{"formula": "amorphous SiO2", "case": "reaction Si-O + HCl → Si-Cl + H-O of one molecule with one Si-O bond, at one 1.62 Å bond picked as typical, with the attacked Si bonded to 4 O, and the leaving O to 2 Si at an angle of 142° to the bond", "xc": "PBE0-D3(BJ) on r2SCAN+rVV10 geometries", "remark": "not checked against measurements; a learned potential made the glass", "reactant complex energy with respect to the isolated molecule and the empty glass [eV]": -0.34}
{"formula": "isolated Fe adatom on H-passivated Si(111) with one H per top-layer Si atom", "xc": "transition-state theory on PBEsol", "remark": "the same calculation in r2SCAN+rVV10 missed its lab check on barriers; the adatom is metastable, as it's lower once it enters or rearranges the surface; it lies within the top layers, so is no ordinary adatom; the prefactor is assumed, and may be tenfold off", "site-to-site jump frequency per path along the easiest direction at 25 °C [s⁻¹]": 0.00052, "site-to-site jump frequency per path along the easiest direction at 100 °C [s⁻¹]": 1.1, "site-to-site jump frequency per path along the easiest direction at 250 °C [s⁻¹]": 7500, "site-to-site jump frequency per path along the easiest direction at 400 °C [s⁻¹]": 1.1e+06}
{"formula": "a-HfO₂ with a surface OH coverage of 6.7 per nm²", "case": "reaction O-[C3H9Si]* + Hf(MeCp)2Me(OMe) → O-Hf(MeCp)2(OMe)* + [C3H9Si]Me (Hf(MeCp)2Me(OMe) = methoxo(methyl)bis(methylcyclopentadienyl)hafnium) at a full inhibitor layer of (dimethylamino)trimethylsilane (bound by SiMe3(NMe2) + H* → SiC3H9* + C2H7N; 2.5 per nm²), in-plane cell area 1.19 nm², pressure of the gas 10 Pa", "xc": "transition-state theory on HSE06-D3(BJ)//r2SCAN+rVV10", "remark": "not checked against measurements; a higher saddle may lie on the way; a spectator ligand has slipped on or left its metal; an unconfirmed saddle; one patch of a glass that a learned potential made; with estimated vibrations", "lg(k/s⁻¹) for the reaction starting from the adsorbed state, 250 °C": -25.0}
{"formula": "PH₃ on an amorphous InGaZnO₄ film surface with [OH] = 6.9 nm⁻²", "case": "molecular adsorbate, areal density 0.86 nm⁻²", "xc": "r2SCAN+rVV10", "remark": "one small patch, and a learned potential made the glass; the surface is metastable, as it has a lower form", "total Bader charge summed over the adsorbate atoms, net of nuclear charge [e]": 0.10, "adsorption-induced vacuum level shift [eV]": -0.31}
{"formula": "Ru(0001), with a full layer of H in fcc hollows", "case": "C atom (bonded to H and 2 N; C-N 1.32 to 1.34 Å) of intact adsorbed 1,2,4-triazole, coverage 0.99 per nm²", "xc": "r2SCAN ΔSCF on r2SCAN+rVV10 geometries", "remark": "not checked against measurements", "initial-state part of the C 1s shift (relative to C bonded to H and 2 N in gaseous triazole, 1.32 and 1.34 Å from its heavy neighbours, after adding the adsorbate-free surface's work function) [eV]": 1.14}
{"formula": "single Ni adatom at a close-packed step on vicinal Mo(110)", "xc": "transition-state theory on r2SCAN+rVV10", "remark": "this method missed its lab check on barriers; the slab's magnetism may be an artefact", "step-edge diffusion hop rate per path along the lower side of the step at 25 °C [s⁻¹]": 3900, "step-edge diffusion hop rate per path along the lower side of the step at 100 °C [s⁻¹]": 250000, "step-edge diffusion hop rate per path along the lower side of the step at 250 °C [s⁻¹]": 2.9e+07, "step-edge diffusion hop rate per path along the lower side of the step at 400 °C [s⁻¹]": 4e+08}
{"formula": "CH₂CH₂CH₂CH₂CH ring adsorbed on Ir(211)", "xc": "RPBE//rev-vdW-DF2", "remark": "the same calculation in rev-vdW-DF2 missed its lab check", "formation energy ΔE_f with respect to gaseous CH₄ and H₂ [eV]": 4.54}
{"formula": "N₂* → 2 N* on the Si-terminated (10-12) surface of TaSi₂", "xc": "RPBE//rev-vdW-DF2", "remark": "not checked against measurements; the surface itself rearranges", "ΔE_rxn (species adsorbed separately) [eV]": -1.78}